First-principles data

We ran PBE on a (010)-oriented surface of SnGeO4 (Pmn2_1, #31) (9.3 Å thick) and found that its average nearest-neighbor distance is 1.941 Å, its film thickness measured between the outermost atomic centers is 9.054 Å and its minimum atomic pair distance r_min is 1.889 Å. When the (11-20) surface of BaSi2 (P6/mmm) (8.2 Å film) is calculated with PBEsol, the average nearest-neighbor distance is 2.720 Å, the film thickness measured between the outermost atomic centers is 6.701 Å and the minimum atomic pair distance r_min is 2.361 Å. When a (11-20)-oriented surface of ZrTiInN (P-6m2, #187) (4.8 Å thick) is calculated with PBE, the average nearest-neighbor distance is 2.286 Å, the film thickness measured between the outermost atomic centers is 3.437 Å and the minimum atomic pair distance r_min is 1.943 Å. When a (010)-oriented surface of SnSi3CGe3 (Cm, #8) (7.7 Å thick) is calculated with PBEsol, the average nearest-neighbor distance is 2.160 Å, the film thickness measured between the outermost atomic centers is 6.960 Å and the minimum atomic pair distance r_min is 1.790 Å. When a (001)-oriented surface of rock-salt MnO (6.5 Å thick) is calculated with PBEsol (remark: not the ground state), the average nearest-neighbor distance is 2.170 Å, the film thickness measured between the outermost atomic centers is 4.477 Å and the minimum atomic pair distance r_min is 2.170 Å. We ran PBE on a (100)-oriented surface of antiferrodistortive SrTiO3 (8.3 Å thick) and found that its average nearest-neighbor distance is 2.011 Å, its film thickness measured between the outermost atomic centers is 7.605 Å and its minimum atomic pair distance r_min is 1.764 Å. When a (001)-oriented surface of CoFe (Imma, #74) (11.9 Å thick) is calculated with PBEsol, the average nearest-neighbor distance is 2.391 Å, the film thickness measured between the outermost atomic centers is 9.989 Å and the minimum atomic pair distance r_min is 2.340 Å. We ran PBE on a (001)-oriented surface of karrooite (MgTi2O5) (Cmcm, #63) (10.1 Å thick) and found that its average nearest-neighbor distance is 1.852 Å, its film thickness measured between the outermost atomic centers is 9.076 Å and its minimum atomic pair distance r_min is 1.685 Å. When a (10-10) film of Ag3In (about 8 Å thick, with Sn for the outermost In) is calculated with PBEsol, the average nearest-neighbor distance is 2.827 Å, the height difference Δz between the highest and lowest atoms is 6.010 Å and the nearest-neighbor distance between a substituted site and the rest of the film is 2.883 Å. We ran PBEsol on a (11-20)-oriented surface of La2ScAlO6 (R-3, #148) (11.1 Å thick) and found that its average nearest-neighbor distance is 2.001 Å, its film thickness measured between the outermost atomic centers is 10.26 Å and its minimum atomic pair distance r_min is 1.823 Å. When the (101) surface of BaCo2As2 (I4/mmm) (3.7 Å film) is calculated with PBEsol, the average nearest-neighbor distance is 2.456 Å, the film thickness measured between the outermost atomic centers is 2.672 Å and the minimum atomic pair distance r_min is 2.249 Å. When a (0001) thin film of MgTiO3 (thickness ≈ 9 Å, Sn substituted for the outermost Mg) is calculated with PBEsol, the average nearest-neighbor distance is 1.916 Å, the height difference Δz between the highest and lowest atoms is 9.069 Å and the nearest-neighbor distance between a substituted site and the rest of the film is 2.123 Å. When a (11-20)-oriented surface of PbSnSTe (R3m, #160) (6.6 Å thick) is calculated with PBE, the average nearest-neighbor distance is 2.742 Å, the film thickness measured between the outermost atomic centers is 4.614 Å and the minimum atomic pair distance r_min is 2.554 Å. When a sheet of Si5GeP6 is calculated with r2SCAN, the average nearest-neighbor distance is 2.269 Å, the height difference Δz between the highest and lowest atoms is 4.745 Å, the unit-cell parameter a is 3.534 Å, the b is 20.56 Å, the mean bond length at the Ge site for 4-fold coordination is 2.344 Å and the mean bond length at the Si site for 4-fold coordination is 2.292 Å. We ran PBE on a (11-20)-oriented surface of HgCd (R-3m, #166) (14.2 Å thick) and found that its average nearest-neighbor distance is 3.049 Å, its film thickness measured between the outermost atomic centers is 12.90 Å and its minimum atomic pair distance r_min is 3.014 Å. When a (110)-oriented surface of PtSn4 (Ccce, #68) (11.2 Å thick) is calculated with PBEsol, the average nearest-neighbor distance is 2.711 Å, the film thickness measured between the outermost atomic centers is 10.31 Å and the minimum atomic pair distance r_min is 2.678 Å. When a (001)-oriented surface of NiBi2 (C2/m, #12) (10.9 Å thick) is calculated with PBE, the average nearest-neighbor distance is 2.660 Å, the film thickness measured between the outermost atomic centers is 8.741 Å and the minimum atomic pair distance r_min is 2.559 Å. When a (100)-oriented surface of Ti2GaSeS2 (C2, #5) (10.6 Å thick) is calculated with PBEsol, the average nearest-neighbor distance is 2.424 Å, the film thickness measured between the outermost atomic centers is 10.06 Å and the minimum atomic pair distance r_min is 2.261 Å. When a (11-20)-oriented surface of Nb3CN2 (P-6m2, #187) (6.0 Å thick) is calculated with PBE, the average nearest-neighbor distance is 2.111 Å, the film thickness measured between the outermost atomic centers is 4.306 Å and the minimum atomic pair distance r_min is 2.032 Å. We ran PBEsol on a (001) thin film of GaAl4 (film thickness ~12 Å, {311}-oriented with respect to the parent cubic axes, In in place of the outermost Al) and found that its average nearest-neighbor distance is 2.818 Å, its height difference Δz between the highest and lowest atoms is 11.46 Å and its nearest-neighbor distance between a substituted site and the rest of the film is 2.916 Å. We ran PBEsol on the (010) surface of WNbO4 (Cmmm) (10.6 Å film) and found that its average nearest-neighbor distance is 1.959 Å, its film thickness measured between the outermost atomic centers is 9.928 Å and its minimum atomic pair distance r_min is 1.886 Å. When a (110)-oriented surface of Ru (Fm-3m, #225) (5.4 Å thick) is calculated with PBE, the average nearest-neighbor distance is 2.580 Å, the film thickness measured between the outermost atomic centers is 3.704 Å and the minimum atomic pair distance r_min is 2.580 Å. We ran PBEsol on a (11-20)-oriented surface of MoP (P6_3/mmc, #194) (8.0 Å thick) and found that its average nearest-neighbor distance is 2.371 Å, its film thickness measured between the outermost atomic centers is 6.641 Å and its minimum atomic pair distance r_min is 2.295 Å. We ran r2SCAN on a (110)-oriented surface of NiAgCu2 (P4mm, #99) (7.6 Å thick) and found that its average nearest-neighbor distance is 2.443 Å, its film thickness measured between the outermost atomic centers is 6.120 Å and its minimum atomic pair distance r_min is 2.344 Å. We ran PBE+D3(BJ) on a sheet of SbPO4 (P21/m) (1 layer) and found that its average nearest-neighbor distance is 1.626 Å, its height difference Δz between the highest and lowest atoms is 3.095 Å, its unit-cell parameter a is 4.784 Å and its b is 6.792 Å. We ran PBEsol on a (100)-oriented surface of CoAgSn2 (Pmn2_1, #31) (3.9 Å thick) and found that its average nearest-neighbor distance is 2.437 Å, its film thickness measured between the outermost atomic centers is 3.042 Å and its minimum atomic pair distance r_min is 2.369 Å. We ran PBEsol on a (110)-oriented surface of Pb2Sn4Se3Te3 (P2/m, #10) (3.8 Å thick) and found that its average nearest-neighbor distance is 2.762 Å, its film thickness measured between the outermost atomic centers is 3.208 Å and its minimum atomic pair distance r_min is 2.591 Å. When a (11-20)-oriented surface of Zn3SSeTe (P3m1, #156) (4.1 Å thick) is calculated with PBE, the average nearest-neighbor distance is 2.373 Å, the film thickness measured between the outermost atomic centers is 2.924 Å and the minimum atomic pair distance r_min is 2.270 Å. We ran PBEsol on a (110)-oriented surface of L10 NiFe (8.7 Å thick) and found that its average nearest-neighbor distance is 2.438 Å, its film thickness measured between the outermost atomic centers is 6.959 Å and its minimum atomic pair distance r_min is 2.422 Å. We ran r²SCAN+D3(BJ) on a nanosheet of Hf2Sn2S3Se5 (Cm, #8) (1 ML) and found that its average nearest-neighbor distance is 2.606 Å, its height difference Δz between the highest and lowest atoms is 3.394 Å, its unit-cell parameter a is 3.742 Å and its b is 12.95 Å. We ran PBEsol on a (010)-oriented surface of FeCu4Al5 (C2/m, #12) (6.0 Å thick) and found that its average nearest-neighbor distance is 2.455 Å, its film thickness measured between the outermost atomic centers is 4.207 Å and its minimum atomic pair distance r_min is 2.422 Å. We ran PBE on a (010)-oriented surface of sinoite (Si2N2O) (5.5 Å thick) and found that its average nearest-neighbor distance is 1.641 Å, its film thickness measured between the outermost atomic centers is 4.249 Å and its minimum atomic pair distance r_min is 1.616 Å.